DFT results

Crystal; System; Theory; Remark; Result
an O vacancy with added N near the interface of orthorhombic HfO2(100) on amorphous SiO2; 0.3 Å into the orthorhombic HfO2 from interface 1; HISS; "one site in one model; the defect moves or rebonds away from this site; includes a wider rearrangement of the stack; not checked against measurements"; "binding energy (positive if bound) relative to a free N atom (Fermi level at the VBM of orthorhombic HfO2) 9.88 eV; binding energy (positive if bound) relative to a free N atom (Fermi level at mid-gap of orthorhombic HfO2) 3.80 eV"
regular Si–Si bond with a single additional N atom, near the SiO2/Si-strained Si0.5Ge0.5(001) interface; z = 1.6 Å into Si0.5Ge0.5, with z = 0 at interface 1; HISS; "one site in one model; its rebonding leaves an atom further out short of a bond; not checked against measurements"; "binding energy of N relative to a free N atom (positive if bound), charge state 0 before and after binding 5.84 eV; N binding energy relative to the gas-phase atom (positive when bound, electron chemical potential at the Si0.5Ge0.5 CBM) 6.40 eV"